HSE run on O-deficient, Eu-doped monoclinic ZrO2 (P21/c), 6.25% of cation sites holding Eu and 1.56% of O sites empty for charge neutrality, σ = 0, single SQS configuration, Zr30Eu2O63 (remark: not checked against measurements) finished: shortest edge length of the pseudo-cubic unit cell = 5.189 Å, intermediate pseudocubic lattice constant = 5.210 Å, longest cell edge in the pseudocubic setting = 5.353 Å
r2SCAN+rVV10 run on antipolar Pbca phase of ZrO2 with Sr substituted on 6.25% of the cation sites and 3.12% of the O sites vacant for charge compensation, polar-phase (111) in-plane lattice, ε∥ = 0%, this phase in its lowest-energy epitaxial orientation, single quasirandom Zr30Sr2O62 supercell (remark: not checked against measurements) finished: shortest edge length of the pseudo-cubic unit cell = 5.053 Å, intermediate pseudocubic lattice constant = 5.170 Å, longest cell edge in the pseudocubic setting = 5.276 Å
GGA-PBEsol run on Hf0.75Zr0.25O2 in the tetragonal P42/nmc structure with La replacing 6.25% of the cations, charge-balanced by vacancies on 1.56% of the O sites, σ = 0, single SQS configuration, Hf23Zr7La2O63 (remark: not checked against measurements; the tetragonal cell is distorted, and is tetragonal only on average) finished: shortest edge length of the pseudo-cubic unit cell = 5.106 Å, intermediate pseudocubic lattice constant = 5.106 Å, longest cell edge in the pseudocubic setting = 5.180 Å
r²SCAN run on non-polar orthorhombic (Pbcn) Hf0.5Zr0.5O2 with Zn on 3.12% of the cation sites and W on 3.12% of the cation sites, stress-free, one quasi-random Hf15Zr15ZnWO64 cell (remark: not checked against measurements) finished: shortest edge length of the pseudo-cubic unit cell = 4.934 Å, intermediate pseudocubic lattice constant = 5.219 Å, longest cell edge in the pseudocubic setting = 5.728 Å
r2SCAN+rVV10 run on non-polar orthorhombic (Pbcn) Hf0.25Zr0.75O2 with Ti on 3.12% of the cation sites, stress-free, one quasi-random Zr24Hf7TiO64 cell (remark: not checked against measurements) finished: shortest edge length of the pseudo-cubic unit cell = 4.976 Å, intermediate pseudocubic lattice constant = 5.186 Å, longest cell edge in the pseudocubic setting = 5.654 Å
GGA-PBEsol run on HfO2 in the antipolar Pbca structure with a cation-site Sn doping level of 6.25%, polar-phase (001) in-plane lattice, ε∥ = -2%, this phase in its lowest-energy epitaxial orientation, single quasirandom Hf30Sn2O64 supercell (remark: not checked against measurements) finished: shortest edge length of the pseudo-cubic unit cell = 4.917 Å, intermediate pseudocubic lattice constant = 5.129 Å, longest cell edge in the pseudocubic setting = 5.222 Å
GGA-PBEsol run on polar Pca2₁ phase of ZrO2 with 12.5 cat.% Y and compensating vacancies on 3.12% of O sites, polar-phase (001) in-plane lattice, ε∥ = -2%, this phase in its lowest-energy epitaxial orientation, single quasirandom Zr28Y4O62 supercell (remark: not checked against measurements) finished: shortest edge length of the pseudo-cubic unit cell = 4.988 Å, intermediate pseudocubic lattice constant = 5.163 Å, longest cell edge in the pseudocubic setting = 5.307 Å
HSE run on monoclinic (P21/c) Hf0.75Zr0.25O2 with Mg on 3.12% of the cation sites and compensating vacancies on 1.56% of the O sites, stress-free, one quasi-random Hf23Zr8MgO63 cell (remark: not checked against measurements) finished: shortest edge length of the pseudo-cubic unit cell = 5.136 Å, intermediate pseudocubic lattice constant = 5.170 Å, longest cell edge in the pseudocubic setting = 5.305 Å
GGA-PBEsol run on aluminum and tungsten co-doped ZrO2, antipolar orthorhombic phase (Pbca), at 12.5% and 6.25% of cation sites, respectively, σ = 0, single SQS configuration, Zr26Al4W2O64 (remark: not checked against measurements) finished: shortest edge length of the pseudo-cubic unit cell = 4.966 Å, intermediate pseudocubic lattice constant = 5.030 Å, longest cell edge in the pseudocubic setting = 5.191 Å
HSE run on monoclinic (P21/c) HfO2 with Ba on 6.25% of the cation sites and W on 6.25% of the cation sites, stress-free, one quasi-random Hf28Ba2W2O64 cell (remark: not checked against measurements) finished: shortest edge length of the pseudo-cubic unit cell = 5.150 Å, intermediate pseudocubic lattice constant = 5.203 Å, longest cell edge in the pseudocubic setting = 5.435 Å
GGA-PBEsol run on tetragonal ZrO2:Ge,Sn (P42/nmc, 6.25% Ge and 6.25% Sn relative to all cations), σ = 0, single SQS configuration, Zr28Ge2Sn2O64 (remark: not checked against measurements) finished: shortest edge length of the pseudo-cubic unit cell = 5.055 Å, intermediate pseudocubic lattice constant = 5.063 Å, longest cell edge in the pseudocubic setting = 5.210 Å
r2SCAN+rVV10 run on polar Pca2₁ phase of ZrO2 with 6.25 cat.% La and compensating vacancies on 1.56% of O sites, polar-phase (111) in-plane lattice, ε∥ = +2%, this phase in its lowest-energy epitaxial orientation, single quasirandom Zr30La2O63 supercell (remark: not checked against measurements) finished: shortest edge length of the pseudo-cubic unit cell = 5.129 Å, intermediate pseudocubic lattice constant = 5.160 Å, longest cell edge in the pseudocubic setting = 5.343 Å
r²SCAN run on tetragonal (P42/nmc) HfO2 with N on 1.56% of the anion sites and H on 1.56% of the anion sites, stress-free, Hf32O62NH cell (remark: not checked against measurements) finished: shortest edge length of the pseudo-cubic unit cell = 5.059 Å, intermediate pseudocubic lattice constant = 5.059 Å, longest cell edge in the pseudocubic setting = 5.193 Å
DFT-LDA run on antipolar orthorhombic (Pbca) Hf0.5Zr0.5O2 with N on 1.56% of the anion sites and F on 1.56% of the anion sites, σ = 0, single SQS configuration, Hf16Zr16O62NF (remark: not checked against measurements) finished: shortest edge length of the pseudo-cubic unit cell = 4.973 Å, intermediate pseudocubic lattice constant = 5.025 Å, longest cell edge in the pseudocubic setting = 5.193 Å
r²SCAN run on antipolar Pbca phase of Hf0.75Zr0.25O2 with Ca substituted on 6.25% of the cation sites and 3.12% of the O sites vacant for charge compensation, σ = 0, single SQS configuration, Hf23Zr7Ca2O62 (remark: not checked against measurements) finished: shortest edge length of the pseudo-cubic unit cell = 5.017 Å, intermediate pseudocubic lattice constant = 5.109 Å, longest cell edge in the pseudocubic setting = 5.257 Å
GGA-PBEsol run on lanthanum and phosphorus co-doped HfO2, antipolar orthorhombic phase (Pbca), at 6.25% and 6.25% of cation sites, respectively, σ = 0, single SQS configuration, Hf28La2P2O64 (remark: not checked against measurements) finished: shortest edge length of the pseudo-cubic unit cell = 5.089 Å, intermediate pseudocubic lattice constant = 5.103 Å, longest cell edge in the pseudocubic setting = 5.241 Å